Computed values

* amorphous InGaZnO4 of low density (5.24 g/cm³), Zn atom (bonded to 4 O; 2.65 Å from the defect) at interstitial H (charge -1; as H on metal; nearest metals In at 1.8 Å, Zn at 2.7 Å, Zn at 2.7 Å, Ga at 2.9 Å and Ga at 3.3 Å): r2SCAN (remark: such values missed their lab check; a learned potential made the glass; usually not the lowest form at this charge) ⁶⁷Zn quadrupolar coupling constant C_Q -16.5 MHz, EFG asymmetry parameter η 0.08
* free-standing cubic (P-43m) HfO2(111) slab with 3 cation layers, symmetry-restricted, without adsorbates: one-shot HSE06 on r2SCAN+rVV10 orbitals and geometries (remark: not checked against measurements; keeps its phase only while its symmetry is held) surface energy σ (mean of both faces) 1.1 J/m^2, excess energy over the monoclinic bulk crystal (space group P21/c) 703.7 meV per cation
* O(2×1)/Mo(110) with threefold-hollow adsorption at θ_O = 0.5, C atom (bonded to O and Ru) of intact adsorbed tricarbonyl(2,3-dimethylbutadiene)ruthenium, 0.89 nm⁻² coverage: PBEsol ΔSCF on r2SCAN+rVV10 geometries (remark: not checked against measurements; at best metastable, as a reacted form is lower) C 1s core-level shift (CLS), vacuum-referenced by adding the adsorbate-free surface's work function, from the C with bonded neighbors O and Ru in gaseous Ru(dmbd)(CO)3 -1.31 eV
* methylated amorphous SiO2 with 2.8 Si-CH3/nm² and 1.4 OH/nm² (model of SiOCH), acetone adsorbed, 1.45 nm² surface unit cell: rev-vdW-DF2//r2SCAN+rVV10 (remark: not checked against measurements; one patch of a glass that a learned potential made; the slab may have a lower form) molecular adsorption energy (negative if bound) -0.79 eV
* Si(111), with one H on each top Si atom, C atom (in C5H9O2; bonded to H, O and 2 C) of reacted acetylacetone (enol) (turned into C5H9O2 (with H from the slab, on Si)), coverage 0.87 per nm²: r2SCAN ΔSCF on r2SCAN+rVV10 geometries (remark: other products may be lower) C 1s BE (vs. E_vac of the adsorbate-free surface, one-point calibration to experiment) 291.06 eV
* wet chemical oxidation of the Ge-Si bond in SiGe (cluster model Ge(GeH3)(SiH3)(OH)-SiH3) by HO2⁻ in water, 3 extra explicit H2O, [etchant] = 1 M, multistep oxidation pathway: ωB97M-V/SMD//B3LYP-D4 (remark: this method missed its lab check) electronic energy ΔE of the product complex referenced to the free reactants -511.8 kJ/mol
* the gas-phase protolysis RhCl(CO)2 + CH3CH(CH3)OH → Rh(CH3CH(CH3)O)(CO)2 + HCl: ωB97M-V//ωB97X-D3(BJ) (remark: this method missed its lab check on activation energies; the saddle lies below the separated products) enthalpy of activation at 298 K (singlet pathway, from separated reactants) 20.8 kJ/mol
* W in Im-3m, cubic, uniaxial strain ⊥ (100), zero transverse strain: r2SCAN (remark: not checked against measurements; approximate; only a few wavevectors were tested) σ_true at first loss of stability (by phonon softening) 51.1 GPa, critical engineering tensile strain εc for the first lattice instability 17.9 %
* Ru(0001) with its terrace covered by 1.0 Cl per nm², etch step *Ru + *Cl → RuCl(g) (the Ru is an adatom, and takes Cl from the terrace), surface unit cell of 1.01 nm²: r2SCAN+rVV10 (remark: not checked against measurements; a structure isn't fully relaxed) surface reaction energy before product desorption 0.37 eV
* non-crystalline In–Ga–Zn oxide with [In]:[Ga]:[Zn] = 3:2:1, O atom (neighbours Ga at 1.80 Å (which has 3 O), In at 2.13 Å (6 O), In at 2.61 Å (6 O); 3.09 Å from the defect) at an O vacancy (charge +1; the missing O was bonded to 2 In and 2 Ga; nearest metals Ga at 1.8 Å, Ga at 1.9 Å, In at 2.2 Å, In at 2.4 Å and Ga at 3.5 Å): r2SCAN (remark: a learned potential made the glass; this form is never the stable one in HSE06) s contribution to the local spin moment in the PAW sphere 0.005 electrons, np↑ − np↓ within the atomic PAW sphere 0.069 electrons
* α-Al2O3(0001) after fluorination, with 15.3 F atoms/nm² in bridge sites, surface Al atom (bonded to 2 F and 3 O, and to O of the adsorbate; 0.8 Å below the adsorbate-free surface's top heavy atom; one of 2 alike) beside reacted atomic O (turned into FO (with F from the slab, on Al)), 0.73 nm⁻² coverage: HSE06 ΔSCF on r2SCAN+rVV10 geometries (remark: its lab check passed, but had no case like this; its calibration, in a metal, may not carry over; other products may be lower) Al 2p3/2 BE (vs. E_vac of the adsorbate-free surface, one-point calibration to experiment) 81.55 eV
* CH2 adsorbed on the Ir(111) surface precovered with 5.8 × 10^14 I atoms/cm², 1.03 nm² surface supercell: optB88-vdW//rev-vdW-DF2 (remark: the same calculation in rev-vdW-DF2 missed its lab check on clean surfaces; an adsorbed state may be short-lived) ΔEf [CH4(g)/H2(g) reference] 1.07 eV, adsorption energy difference from the bare surface (positive if weaker) 0.38 eV